When Rh4BaSb2O12 [I4/m] is calculated with r²SCAN, the volume is 12.7 Å³/atom.
We ran r2SCAN+rVV10 shifted to the HSE06 gap on InScCs2I6 [Fm-3m] and found that its α_dir(589 nm) is 0.00 per μm and its ideal solar cell efficiency η (thickness L = 0.5 μm, direct absorption) is 8.0 %.
We ran r²SCAN on GaZn2Ca2 [C2/m] and found that its ε′(633 nm) is -7.4 and its imaginary dielectric function ε_2(633 nm) is 16.
We ran r²SCAN on SrPt2B2C [I4/mmm] and found that its ε′(633 nm) is 5.0 and its imaginary dielectric function ε_2(633 nm) is 20.
We ran r²SCAN on TaAlBaO5 [C2/c] and found that its calculated bandgap is 4.19 eV.
We ran r²SCAN on NiCoSrAs2 [I-4m2] and found that its volume is 18.3 Å³/atom.
We ran r²SCAN on ZnIrNi3 [P21/c] and found that its 3d-projected local density of states at the Fermi level per eV per nickel atom is 0.83, its 5d-projected local density of states at the Fermi level per eV per iridium atom is 0.97 and its 3d-projected local density of states at the Fermi level per eV per zinc atom is 0.015.
When AuPtZr [Cmcm] is calculated with r²SCAN, the wavelength of the reflectance dip is 680 nm and the R_min at the reflectivity dip is 40 %.
We ran r²SCAN on GaInAuLa [F-43m] and found that its interband ε_2 at 0.5 eV is 169, its interband ε_2 at 0.75 eV is 82, its interband ε_2 at 1 eV is 44, its interband ε_2 at 1.25 eV is 31, its interband ε_2 at 1.5 eV is 21 and its interband ε_2 at 2 eV is 15.
We ran r2SCAN+rVV10 on C9H11Cl2NO2 [C2/m] and found that its 46 component of the elastic stiffness tensor in Voigt notation is 0.9 GPa.
We ran r²SCAN on Y4TlIn3 [P4/mmm] and found that its yttrium 4d occupation number per atom is 2.1, its centroid of the occupied Y 4d PDOS (E_F = 0) is -2.03 eV, its thallium 6s occupation number per atom is 1.3, its centroid of the occupied Tl 6s PDOS (E_F = 0) is -7.13 eV, its thallium 6p occupation number per atom is 2.2 and its centroid of the occupied Tl 6p PDOS (E_F = 0) is -2.17 eV.
When C12H15Cl2O4P [P21] is calculated with HSE, the calculated direct band gap is 5.16 eV and the calculated electronic band gap E_g with SOC included is 5.14 eV.